First-principles data

Crystal  Symmetry  Theory  Formation energy [eV per atom]
monoclinic NaMn3Cl8  C2/m, no. 12  r2SCANh  -1.65
tetragonal Ta2Re  I4/mmm, no. 139  r2SCAN  -0.41
CaYAlO4  I4mm  r2SCAN  -3.50
Ni7PdSn8  P-1  r2SCAN  -0.24
orthorhombic CsNaF2  Cmcm, no. 63  r2SCAN+rVV10  -2.88
Zr2SeS5  Pm  r2SCAN+rVV10  -1.41
orthorhombic AgMgInSe3  C222, no. 21  r2SCAN  -0.84
orthorhombic Hf3TaN2  Cmcm, no. 63  r2SCAN  -1.24